Relaxed structures from a DFT study of Pd on Ge's site at the 30° Shockley partial in Ge (Fd-3m)

They can include metastable forms and reference structures, such as a clean host or a free molecule. Learned potentials proposed many of the starting structures, and made any amorphous part.

The defect in the dipole's cell (Ge575Pd, charge +2), relaxed in r2SCAN:
576
Lattice="21.4749 -19.7064 0.976 20.3655 19.7064 -0.8394 0 0 16.0607" pbc="T T T"
Ge 12.511 9.424 -0.348
Ge 28.771 10.253 -0.273
Ge 17.22 6.145 -0.17
Ge 26.496 6.959 -0.181
Ge 19.521 9.416 -0.158
Ge 26.471 9.412 -0.197
Ge 14.849 10.237 -0.228
Ge 21.841 10.231 -0.152
Ge 14.873 12.71 -0.212
Ge 24.163 13.513 -0.15
Ge 21.947 2.86 -0.052
Ge 17.277 3.685 -0.097
Ge 24.251 3.682 -0.073
Ge 24.189 6.139 -0.135
Ge 19.543 6.955 -0.139
Ge 21.849 12.692 -0.124
Ge 17.215 13.514 -0.139
Ge 17.271 15.975 -0.059
Ge 24.203 15.972 -0.08
Ge 19.61 16.801 -0.035
Ge 19.753 -0.416 0.086
Ge 15.198 0.405 0.072
Ge 22.055 0.402 0.066
Ge 12.931 -0.428 0.153
Ge 12.97 -2.899 0.287
Ge 26.907 -2.865 0.263
Ge 31.688 -3.564 0.416
Ge 10.746 -6.3 0.463
Ge 31.679 -6.075 0.504
Ge 10.739 -3.893 0.458
Ge 8.408 -7.02 0.584
Ge 6.138 -2.891 0.696
Ge 34.083 -2.74 0.683
Ge 6.199 -0.406 0.871
Ge 3.939 0.43 0.974
Ge 41.259 -0.432 1.12
Ge 38.961 0.406 1.168
Ge 4.229 2.887 1.207
Ge 6.598 3.691 1.279
Pd 34.227 -0.419 1.396
Ge 6.648 6.159 1.369
Ge 34.562 3.763 1.525
Ge 34.584 6.204 1.555
Ge 8.997 6.946 1.575
Ge 11.347 10.281 1.628
Ge 11.432 2.813 1.75
Ge 13.708 6.138 1.74
Ge 29.963 7.008 1.691
Ge 29.944 9.448 1.703
Ge 9.596 -0.65 1.79
Ge 32.272 2.96 1.79
Ge 13.752 3.672 1.828
Ge 27.671 6.151 1.815
Ge 16.036 6.959 1.82
Ge 16.024 9.425 1.793
Ge 18.354 10.234 1.844
Ge 25.311 10.226 1.818
Ge 25.311 12.678 1.839
Ge 18.458 2.862 1.934
Ge 25.429 2.866 1.934
Ge 20.772 3.677 1.942
Ge 27.726 3.695 1.878
Ge 20.711 6.136 1.878
Ge 23.025 6.952 1.871
Ge 23 9.409 1.853
Ge 18.369 12.698 1.873
Ge 20.695 13.515 1.89
Ge 23.069 16.805 1.947
Ge 25.574 0.408 2.025
Ge 20.748 15.976 1.968
Ge 16.288 -0.419 2.132
Ge 23.269 -0.417 2.062
Ge 30.226 -0.378 2.053
Ge 11.745 0.386 2.133
Ge 18.59 0.406 2.09
Ge 18.752 -16.829 2.204
Ge 21.075 -15.991 2.179
Ge 21.077 -3.689 2.208
Ge 16.424 -2.877 2.226
Ge 23.392 -2.873 2.211
Ge 21.136 -13.53 2.26
Ge 16.524 -12.691 2.317
Ge 23.463 -12.709 2.269
Ge 16.528 -10.238 2.342
Ge 23.485 -10.245 2.3
Ge 18.839 -9.423 2.3
Ge 25.816 -9.43 2.343
Ge 18.819 -6.964 2.283
Ge 25.811 -6.963 2.319
Ge 21.133 -6.148 2.27
Ge 14.129 -3.71 2.292
Ge 28.115 -3.673 2.305
Ge 14.174 -6.165 2.351
Ge 28.144 -6.141 2.396
Ge 9.58 -3.006 2.432
Ge 30.448 -2.812 2.378
Ge 30.494 -10.272 2.504
Ge 11.897 -9.461 2.466
Ge 11.882 -7.021 2.483
Ge 32.84 -6.932 2.552
Ge 7.252 -6.216 2.609
Ge 32.4 0.642 2.611
Ge 35.171 -6.102 2.731
Ge 7.275 -3.776 2.65
Ge 35.205 -3.594 2.774
Ge 7.573 0.381 2.796
Ge 37.581 -2.873 2.919
Ge 2.82 -0.428 2.973
Ge 0.531 0.415 3.033
Ge 37.728 -0.403 3.124
Ge 35.439 0.506 3.315
Ge 7.799 2.828 3.269
Ge 35.677 2.949 3.52
Ge 10.174 6.086 3.619
Ge 33.433 7.013 3.586
Ge 10.171 3.589 3.682
Ge 31.107 3.893 3.741
Ge 31.095 6.298 3.717
Ge 12.509 6.945 3.717
Ge 12.511 9.432 3.665
Ge 28.788 10.238 3.739
Ge 17.214 6.139 3.844
Ge 26.508 6.965 3.828
Ge 26.478 9.418 3.815
Ge 14.842 10.264 3.774
Ge 14.857 12.748 3.785
Ge 14.947 2.854 3.88
Ge 28.882 2.893 3.89
Ge 17.271 3.677 3.919
Ge 24.259 3.68 3.936
Ge 24.201 6.139 3.877
Ge 19.538 6.952 3.875
Ge 19.521 9.414 3.853
Ge 21.841 10.231 3.861
Ge 21.856 12.694 3.886
Ge 17.202 13.532 3.873
Ge 24.174 13.513 3.861
Ge 24.224 15.974 3.927
Ge 28.96 0.423 4.012
Ge 21.955 2.861 3.959
Ge 17.253 15.997 3.953
Ge 19.591 16.81 3.982
Ge 19.801 -0.414 4.086
Ge 26.681 -0.413 4.074
Ge 15.075 0.401 4.12
Ge 22.103 0.404 4.065
Ge 22.213 -16.82 4.179
Ge 17.632 -15.975 4.239
Ge 24.552 -15.988 4.196
Ge 17.599 -3.694 4.233
Ge 24.578 -3.69 4.239
Ge 19.904 -2.872 4.204
Ge 12.766 -0.454 4.23
Ge 17.669 -13.516 4.309
Ge 24.619 -13.525 4.28
Ge 19.985 -12.701 4.275
Ge 26.959 -12.712 4.341
Ge 19.998 -10.239 4.305
Ge 22.319 -9.426 4.304
Ge 15.349 -6.971 4.347
Ge 22.303 -6.963 4.287
Ge 17.655 -6.151 4.292
Ge 24.627 -6.152 4.312
Ge 12.972 -2.902 4.309
Ge 26.9 -2.863 4.277
Ge 13.07 -10.262 4.444
Ge 26.989 -10.241 4.365
Ge 15.37 -9.423 4.36
Ge 29.342 -6.942 4.433
Ge 29.329 -9.427 4.484
Ge 10.7 -6.172 4.486
Ge 31.678 -6.082 4.527
Ge 10.682 -3.709 4.489
Ge 31.696 -3.585 4.461
Ge 8.406 -7.02 4.599
Ge 6.183 -2.924 4.7
Ge 34.078 -2.815 4.838
Ge 6.395 -0.456 4.816
Ge 4.09 0.409 4.934
Ge 41.173 -0.421 5.142
Ge 32.285 0.686 5.131
Ge 38.864 0.424 5.206
Ge 4.252 2.877 5.208
Ge 34.422 -0.395 5.349
Ge 6.612 3.681 5.273
Ge 6.656 6.152 5.372
Ge 34.576 3.822 5.541
Ge 34.586 6.248 5.588
Ge 9.001 6.942 5.585
Ge 11.345 10.275 5.646
Ge 32.279 3.048 5.688
Ge 29.941 9.461 5.748
Ge 11.401 2.795 5.779
Ge 13.735 3.654 5.847
Ge 13.697 6.127 5.757
Ge 27.663 6.16 5.838
Ge 16.028 6.956 5.828
Ge 29.954 7.026 5.761
Ge 16.019 9.427 5.794
Ge 25.311 10.222 5.832
Ge 18.464 2.862 5.944
Ge 27.71 3.704 5.889
Ge 20.715 6.136 5.888
Ge 23.028 6.95 5.881
Ge 23 9.407 5.865
Ge 18.352 10.233 5.852
Ge 18.371 12.698 5.874
Ge 25.307 12.674 5.859
Ge 20.699 13.516 5.896
Ge 23.08 16.807 5.949
Ge 30.235 -0.361 5.995
Ge 25.419 2.868 5.957
Ge 20.776 3.677 5.953
Ge 20.756 15.978 5.968
Ge 16.326 -0.42 6.098
Ge 23.244 -0.416 6.104
Ge 18.619 0.406 6.071
Ge 25.54 0.411 6.082
Ge 18.741 -16.817 6.232
Ge 21.069 -15.989 6.199
Ge 21.076 -3.687 6.225
Ge 16.429 -2.878 6.232
Ge 23.39 -2.873 6.228
Ge 21.132 -13.526 6.277
Ge 16.533 -12.676 6.334
Ge 23.458 -12.705 6.287
Ge 23.485 -10.24 6.317
Ge 18.843 -9.416 6.319
Ge 18.819 -6.959 6.304
Ge 25.812 -6.958 6.336
Ge 21.133 -6.147 6.289
Ge 14.135 -3.712 6.313
Ge 28.112 -3.662 6.326
Ge 11.575 0.36 6.254
Ge 16.531 -10.226 6.361
Ge 25.815 -9.426 6.361
Ge 11.886 -7.024 6.447
Ge 14.181 -6.168 6.359
Ge 28.143 -6.134 6.411
Ge 30.443 -2.802 6.395
Ge 30.494 -10.278 6.518
Ge 11.898 -9.461 6.456
Ge 32.838 -6.945 6.576
Ge 7.246 -6.222 6.629
Ge 9.55 -2.998 6.58
Ge 7.254 -3.784 6.699
Ge 35.18 -6.15 6.78
Ge 35.22 -3.678 6.861
Ge 2.878 -0.423 6.918
Ge 7.39 0.416 6.916
Ge 37.581 -2.882 6.954
Ge 0.581 0.416 6.988
Ge 9.528 -0.645 7.25
Ge 37.742 -0.414 7.24
Ge 7.762 2.848 7.302
Ge 35.453 0.458 7.413
Ge 35.656 2.923 7.516
Ge 10.164 6.086 7.638
Ge 33.426 7.031 7.618
Ge 10.151 3.593 7.704
Ge 31.128 6.193 7.737
Ge 12.503 6.938 7.734
Ge 12.512 9.421 7.679
Ge 31.145 3.741 7.755
Ge 26.495 6.962 7.849
Ge 26.471 9.414 7.833
Ge 14.851 10.232 7.794
Ge 28.771 10.257 7.76
Ge 14.879 12.701 7.807
Ge 14.962 2.854 7.891
Ge 28.866 2.901 7.901
Ge 17.278 3.684 7.928
Ge 17.221 6.145 7.852
Ge 24.189 6.14 7.894
Ge 19.544 6.954 7.887
Ge 19.523 9.415 7.864
Ge 21.842 10.23 7.874
Ge 21.85 12.692 7.899
Ge 17.218 13.511 7.884
Ge 24.165 13.512 7.876
Ge 24.205 15.972 7.944
Ge 29.052 0.45 7.997
Ge 21.944 2.861 7.977
Ge 24.248 3.682 7.956
Ge 17.281 15.973 7.963
Ge 19.619 16.803 7.992
Ge 19.755 -0.415 8.114
Ge 26.755 -0.409 8.08
Ge 15.2 0.405 8.102
Ge 22.058 0.402 8.092
Ge 22.228 -16.82 8.184
Ge 24.566 -15.993 8.197
Ge 19.896 -2.872 8.221
Ge 12.932 -0.428 8.183
Ge 17.612 -15.98 8.263
Ge 17.664 -13.52 8.33
Ge 24.625 -13.528 8.288
Ge 19.982 -12.705 8.294
Ge 26.965 -12.723 8.35
Ge 19.999 -10.243 8.322
Ge 22.319 -9.426 8.321
Ge 22.305 -6.964 8.303
Ge 17.645 -6.148 8.31
Ge 24.627 -6.15 8.327
Ge 17.591 -3.69 8.25
Ge 24.574 -3.687 8.256
Ge 12.97 -2.9 8.318
Ge 26.896 -2.864 8.294
Ge 26.989 -10.25 8.378
Ge 15.364 -9.425 8.38
Ge 15.337 -6.973 8.367
Ge 29.332 -6.949 8.449
Ge 13.049 -10.232 8.469
Ge 29.326 -9.434 8.497
Ge 10.748 -6.302 8.496
Ge 31.666 -6.092 8.545
Ge 10.74 -3.894 8.49
Ge 31.67 -3.596 8.485
Ge 8.408 -7.018 8.616
Ge 6.139 -2.894 8.723
Ge 34.042 -2.833 8.875
Ge 6.198 -0.407 8.893
Ge 3.936 0.429 8.993
Ge 41.297 -0.431 9.136
Ge 39.016 0.414 9.196
Ge 4.228 2.886 9.235
Ge 6.596 3.687 9.308
Ge 34.26 -0.393 9.397
Ge 6.646 6.155 9.398
Ge 34.565 3.77 9.567
Ge 34.585 6.209 9.599
Ge 8.995 6.939 9.606
Ge 29.952 7.026 9.737
Ge 29.939 9.462 9.745
Ge 11.346 10.265 9.659
Ge 9.593 -0.65 9.819
Ge 11.431 2.811 9.779
Ge 32.26 3.004 9.788
Ge 13.709 6.135 9.768
Ge 16.039 6.95 9.844
Ge 16.03 9.412 9.812
Ge 25.311 10.226 9.849
Ge 13.752 3.669 9.857
Ge 27.709 3.705 9.912
Ge 20.711 6.137 9.908
Ge 27.663 6.16 9.851
Ge 23.025 6.952 9.902
Ge 22.999 9.41 9.882
Ge 18.357 10.227 9.868
Ge 18.378 12.689 9.892
Ge 25.31 12.679 9.869
Ge 20.701 13.511 9.916
Ge 18.458 2.864 9.964
Ge 25.417 2.868 9.968
Ge 20.773 3.677 9.973
Ge 20.759 15.972 9.992
Ge 23.077 16.804 9.974
Ge 23.253 -0.417 10.098
Ge 30.096 -0.393 10.072
Ge 18.594 0.407 10.121
Ge 25.549 0.41 10.065
Ge 18.765 -16.82 10.238
Ge 21.084 -15.99 10.208
Ge 21.073 -3.689 10.239
Ge 23.385 -2.874 10.242
Ge 16.291 -0.418 10.163
Ge 11.744 0.385 10.163
Ge 21.14 -13.529 10.29
Ge 23.465 -12.711 10.299
Ge 23.485 -10.247 10.331
Ge 18.84 -9.422 10.332
Ge 18.817 -6.965 10.316
Ge 21.131 -6.149 10.301
Ge 14.13 -3.708 10.324
Ge 28.089 -3.681 10.343
Ge 16.425 -2.876 10.257
Ge 16.527 -12.689 10.355
Ge 16.528 -10.237 10.377
Ge 25.813 -9.434 10.374
Ge 25.803 -6.968 10.351
Ge 14.175 -6.164 10.384
Ge 28.131 -6.148 10.428
Ge 30.409 -2.824 10.42
Ge 32.246 0.643 10.409
Ge 30.492 -10.282 10.534
Ge 11.896 -9.459 10.51
Ge 11.882 -7.019 10.521
Ge 9.579 -3.006 10.462
Ge 32.843 -6.957 10.585
Ge 7.251 -6.216 10.642
Ge 7.273 -3.775 10.682
Ge 35.194 -6.178 10.779
Ge 7.566 0.378 10.825
Ge 35.242 -3.713 10.852
Ge 37.61 -2.911 10.954
Ge 2.837 -0.429 10.999
Ge 0.553 0.412 11.061
Ge 37.897 -0.454 11.185
Ge 35.642 0.383 11.304
Ge 7.796 2.824 11.299
Ge 35.698 2.866 11.513
Ge 10.172 6.079 11.649
Ge 33.436 6.992 11.634
Ge 10.168 3.583 11.712
Ge 31.094 6.286 11.749
Ge 12.508 6.934 11.748
Ge 12.513 9.418 11.695
Ge 31.104 3.878 11.764
Ge 26.475 9.421 11.85
Ge 14.854 10.22 11.806
Ge 28.785 10.241 11.78
Ge 14.883 12.684 11.816
Ge 14.947 2.854 11.91
Ge 28.872 2.89 11.914
Ge 17.214 6.139 11.875
Ge 24.198 6.14 11.911
Ge 19.538 6.952 11.906
Ge 26.504 6.968 11.866
Ge 19.521 9.414 11.884
Ge 21.841 10.231 11.892
Ge 21.856 12.693 11.917
Ge 17.218 13.499 11.9
Ge 24.174 13.513 11.892
Ge 21.952 2.862 11.994
Ge 17.271 3.677 11.951
Ge 24.256 3.681 11.974
Ge 17.283 15.957 11.981
Ge 24.224 15.974 11.959
Ge 19.612 16.798 12.01
Ge 19.8 -0.413 12.123
Ge 26.65 -0.414 12.119
Ge 22.101 0.405 12.105
Ge 28.916 0.42 12.052
Ge 22.216 -16.822 12.211
Ge 24.554 -15.99 12.227
Ge 19.902 -2.872 12.237
Ge 15.075 0.401 12.15
Ge 17.631 -15.992 12.271
Ge 17.671 -13.533 12.342
Ge 24.619 -13.528 12.311
Ge 19.985 -12.709 12.306
Ge 19.996 -10.247 12.337
Ge 22.316 -9.43 12.335
Ge 22.298 -6.969 12.318
Ge 17.654 -6.153 12.324
Ge 24.619 -6.156 12.342
Ge 17.597 -3.696 12.265
Ge 24.564 -3.696 12.272
Ge 12.971 -2.901 12.34
Ge 26.878 -2.865 12.31
Ge 12.765 -0.453 12.26
Ge 26.958 -12.717 12.371
Ge 26.986 -10.246 12.395
Ge 15.368 -9.427 12.394
Ge 15.347 -6.975 12.38
Ge 13.071 -10.276 12.485
Ge 29.325 -9.436 12.513
Ge 29.335 -6.953 12.46
Ge 10.698 -6.168 12.52
Ge 10.68 -3.706 12.521
Ge 31.689 -3.61 12.483
Ge 8.403 -7.017 12.636
Ge 31.672 -6.101 12.551
Ge 6.182 -2.923 12.732
Ge 34.083 -2.88 12.849
Ge 6.394 -0.456 12.85
Ge 4.088 0.407 12.972
Ge 32.337 0.615 12.976
Ge 41.236 -0.437 13.188
Ge 38.95 0.399 13.249
Ge 4.251 2.876 13.241
Ge 34.476 -0.464 13.277
Ge 6.612 3.679 13.305
Ge 6.655 6.15 13.403
Ge 34.6 3.719 13.569
Ge 34.6 6.172 13.617
Ge 9 6.937 13.616
Ge 32.296 2.966 13.667
Ge 11.344 10.264 13.674
Ge 11.4 2.794 13.81
Ge 13.697 6.125 13.79
Ge 29.96 7.007 13.797
Ge 16.022 9.416 13.836
Ge 29.944 9.448 13.782
Ge 13.734 3.653 13.879
Ge 27.716 3.7 13.922
Ge 20.712 6.137 13.922
Ge 27.664 6.156 13.871
Ge 16.029 6.949 13.867
Ge 23.025 6.952 13.914
Ge 22.997 9.409 13.898
Ge 18.354 10.227 13.888
Ge 25.308 10.223 13.866
Ge 18.375 12.69 13.915
Ge 25.304 12.675 13.892
Ge 20.7 13.511 13.932
Ge 30.281 -0.371 13.971
Ge 18.462 2.863 13.978
Ge 25.422 2.866 13.991
Ge 20.775 3.679 13.987
Ge 20.759 15.972 14.007
Ge 23.081 16.806 13.984
Ge 16.324 -0.421 14.13
Ge 23.245 -0.417 14.148
Ge 18.616 0.407 14.105
Ge 25.543 0.409 14.132
Ge 21.067 -15.994 14.233
Ge 18.743 -16.836 14.266
Ge 21.131 -13.533 14.309
Ge 23.457 -12.708 14.318
Ge 23.483 -10.244 14.347
Ge 18.839 -9.426 14.349
Ge 18.815 -6.968 14.336
Ge 21.129 -6.151 14.32
Ge 14.134 -3.713 14.344
Ge 21.072 -3.691 14.258
Ge 28.103 -3.667 14.346
Ge 16.428 -2.878 14.263
Ge 23.385 -2.875 14.262
Ge 11.574 0.36 14.285
Ge 16.53 -12.699 14.364
Ge 16.528 -10.244 14.391
Ge 25.814 -9.429 14.391
Ge 25.809 -6.962 14.364
Ge 14.179 -6.169 14.39
Ge 28.141 -6.138 14.436
Ge 30.434 -2.81 14.406
Ge 30.493 -10.284 14.547
Ge 11.896 -9.464 14.487
Ge 11.885 -7.025 14.478
Ge 32.837 -6.958 14.6
Ge 9.547 -2.996 14.611
Ge 7.243 -6.219 14.664
Ge 7.251 -3.782 14.733
Ge 35.195 -6.211 14.788
Ge 35.241 -3.758 14.852
Ge 37.601 -2.923 14.963
Ge 2.884 -0.425 14.966
Ge 0.589 0.41 15.045
Ge 7.389 0.417 14.951
Ge 37.766 -0.457 15.227
Ge 9.527 -0.644 15.283
Ge 7.762 2.849 15.334
Ge 35.428 0.228 15.442
Ge 35.622 2.769 15.57
Ge 33.434 7.007 15.629
Ge 10.152 3.594 15.735
Ge 10.164 6.087 15.669
Ge 31.183 3.67 15.775
Ge 31.148 6.142 15.757
Ge 12.503 6.94 15.766
Ge 14.961 2.854 15.923
Ge 28.885 2.886 15.925
Ge 29.139 0.442 16.024
Ge 26.811 -0.409 16.113
Ge 22.227 -16.823 16.22
Ge 24.565 -15.992 16.231
Ge 17.571 -16.032 16.294
Ge 24.625 -13.528 16.32
Ge 19.968 -12.724 16.324
Ge 22.304 -6.968 16.332
Ge 17.643 -6.152 16.34
Ge 17.589 -3.693 16.281
Ge 24.58 -3.687 16.286
Ge 19.894 -2.874 16.252
Ge 17.645 -13.558 16.359
Ge 26.967 -12.721 16.381
Ge 19.992 -10.257 16.352
Ge 26.992 -10.245 16.408
Ge 15.362 -9.432 16.406
Ge 22.314 -9.433 16.351
Ge 15.336 -6.978 16.395
Ge 24.629 -6.15 16.357
Ge 13.052 -10.25 16.489
Ge 29.331 -9.428 16.526
Ge 29.338 -6.939 16.472
